First-principles data

Mn₃Co₃Ga₂ (space group R3̄m), +1.2% biaxial strain in the (0001) plane
functional: DFT (PBE)
remark: doubtful
lattice constant a: 4.129 Å
lattice constant c: 20.23 Å
density: 8.024 g/cm³
mean distance to the nearest neighbour: 2.490 Å
shortest distance from Co to its first shell of neighbours: 2.456 Å
longest distance from Co to its first shell of neighbours: 2.536 Å

NbMnB4 (space group Pmmm), -1.5% uniaxial strain along [010]
functional: DFT (PBEsol)
lattice constant a: 3.055 Å
lattice constant b: 3.117 Å
lattice constant c: 5.223 Å
density: 6.378 g/cm³
mean distance to the nearest neighbour: 1.919 Å
shortest distance from Mn to its first shell of neighbours: 2.302 Å

GaAl2N2P (space group P21)
functional: DFT (PBE)
lattice constant a: 5.856 Å
lattice constant b: 5.474 Å
lattice constant c: 5.864 Å
density: 3.707 g/cm³
mean distance to the nearest neighbour: 2.003 Å
β of the conventional cell: 119.5 °

Ga4SbAs2P (space group P-42m), +2% biaxial strain in the (001) plane
functional: DFT (PBE)
lattice constant a: 5.933 Å
lattice constant c: 5.695 Å
density: 4.817 g/cm³
mean distance to the nearest neighbour: 2.497 Å
shortest distance from As to its first shell of neighbours: 2.528 Å
longest distance from As to its first shell of neighbours: 2.528 Å

ZrWO5 (space group Pmm2), at 20 GPa
functional: DFT (PBE)
lattice constant a: 3.723 Å
lattice constant b: 7.183 Å
lattice constant c: 6.247 Å
density: 7.059 g/cm³
mean distance to the nearest neighbour: 1.880 Å
shortest distance from Zr to its first shell of neighbours: 1.940 Å

Ru₂Ir₂Cu₃Al₇ (space group P4mm)
functional: DFT (PBE)
lattice constant a: 3.019 Å
lattice constant c: 20.75 Å
density: 8.481 g/cm³
mean distance to the nearest neighbour: 2.572 Å

GeTiO₄ (space group P312), -1% biaxial strain in the (0001) plane
functional: DFT (r2SCAN)
lattice constant a: 5.518 Å
lattice constant c: 9.445 Å
density: 2.460 g/cm³
mean distance to the nearest neighbour: 1.752 Å
shortest distance from Ge to its first shell of neighbours: 1.721 Å
longest distance from Ge to its first shell of neighbours: 1.740 Å

In₆AlGaS₈ (space group Amm2), -1.2% biaxial strain in the (010) plane
functional: DFT (r2SCAN)
lattice constant a: 11.09 Å
lattice constant b: 11.87 Å
lattice constant c: 6.214 Å
density: 4.231 g/cm³
mean distance to the nearest neighbour: 2.474 Å
shortest distance from Ga to its first shell of neighbours: 2.285 Å